Calculated properties

SCAN predicts that W2Ag in Fmmm (+0.75% uniaxial strain along [100]) has a density of states within about 0.2 eV of the Fermi level of 0.673 states/eV per atom and a mean Fermi velocity of 5.416 10⁵ m/s.

DFT-LDA gives Ti4C3N in Pm-3m a density of states within about 0.2 eV of the Fermi level of 0.216 states/eV per atom.

DFT (PBE) gives NbVW2 in P2/m (uniaxial [010] strain of -1.2%) a density of states within about 0.2 eV of the Fermi level of 0.793 states/eV per atom, a mean Fermi velocity of 4.919 10⁵ m/s, an energy relative to the unstrained cell of 1.390 meV/atom and a uniaxial stress, positive in tension of -2.473 GPa.

DFT (PBE) gives RbLi4La in P6/mmm (-3% uniaxial strain along [0001]) a density of states within about 0.2 eV of the Fermi level of 0.886 states/eV per atom.

DFT (PBEsol) predicts that NiAgCu2 in P21/m ((010) plane strained biaxially by -2%) has a density of states within about 0.2 eV of the Fermi level of 0.467 states/eV per atom, an energy relative to the unstrained cell of 7.656 meV/atom and a mean in-plane stress, positive in tension of -4.875 GPa.

revPBE gives V2AuGa in P4/mmm (remark: doubtful) a density of states within about 0.2 eV of the Fermi level of 0.930 states/eV per atom and a mean Fermi velocity of 2.460 10⁵ m/s.

LDA (VWN) predicts that CuZnS2 in C2/m has a density of states within about 0.2 eV of the Fermi level of 0.320 states/eV per atom and a mean Fermi velocity of 5.903 10⁵ m/s.

WC+SOC gives fcc Cu a density of states within about 0.2 eV of the Fermi level of 0.301 states/eV per atom and a mean Fermi velocity of 10.82 10⁵ m/s.

DFT (PBEsol) gives SnSi4C3Ge2 in R3m (external pressure of 1.5 GPa) a density of states within about 0.2 eV of the Fermi level of 0.167 states/eV per atom.

RPBE predicts that Mn3AlC in Pm-3m (external pressure of 10 GPa) has a density of states within about 0.2 eV of the Fermi level of 0.735 states/eV per atom, a spin polarisation near the Fermi level of -41.84 % and a largest spin moment on one atom of 1.338 μB. When Mn3AlC (perovskite type, Pm-3m) at ambient pressure is measured, the ordered moment is 1.25 μB (for Mn).

DFT (PBEsol) gives Lu3Pt2CoBi3 in Imm2 a density of states within about 0.2 eV of the Fermi level of 0.517 states/eV per atom.

PW91 predicts that NbC in P63mc (cell parameters taken from NbN) has a density of states within about 0.2 eV of the Fermi level of 0.608 states/eV per atom and a mean Fermi velocity of 4.260 10⁵ m/s.